Calculated properties

Within PBEsol, Y3Au4 (space group R-3, No. 148) is found to have a formation energy of -0.88 eV per atom.

Sn4S5TeSe2 (space group Cm) was studied in PBEsol, where its formation energy equals -0.36 eV per atom.

Fe2PtCo (space group I4/mmm) was studied in PET-OMat-S (machine-learned potential), where its formation energy equals -0.09 eV per atom.

YAl3O6 (space group R3, No. 146) was studied in PBEsol, where its formation energy equals -3.21 eV per atom.

In4AlP4As (space group Imm2, No. 44) was studied in PBE, where its formation energy equals -0.29 eV per atom.

WNbO4 (space group P-421m, No. 113) was studied in PBE, where its formation energy equals -2.21 eV per atom.

Within PBE, LaAlO3 (space group P63/mmc) is found to have a formation energy of -3.10 eV per atom. Experimentally, LaAlO3 (perovskite, R-3c) has a formation enthalpy of -1801.6 kJ/mol, or -3.7345 eV/atom (298 K).

Within MACE-MPA-0 (machine-learned potential), normal spinel Zn2SnO4 (space group Fd-3m, No. 227) is found to have a formation energy of -1.56 eV per atom.

Within PBEsol, In2Al3As3Sb2 (space group R3m) is found to have a formation energy of -0.20 eV per atom.

Within SevenNet-0 (machine-learned potential), Al6P4AsSb (space group Cm, No. 8) is found to have a formation energy of -0.52 eV per atom.

Within revPBE, LiCrNbO4 (space group Imma) is found to have a formation energy of -2.18 eV per atom.

Within SevenNet-0 (machine-learned potential), HfGeSi2O8 (space group C2/m, No. 12) is found to have a formation energy of -2.51 eV per atom.

VMnB3 (space group Cmcm) was studied in PBE, where its formation energy equals -0.66 eV per atom.

Sr2TiZrO6 (space group P4/mmm, No. 123) was studied in LDA (remark: doubtful: it includes the strain energy of another functional's geometry), where its formation energy equals -3.57 eV per atom.

Within PBE, HfMoN2 (space group Imm2) is found to have a formation energy of -0.94 eV per atom.

Within PBE, Co3Ir2Si10 (space group R-3m) (remark: doubtful: it includes the strain energy of another functional's geometry) is found to have a formation energy of -0.46 eV per atom.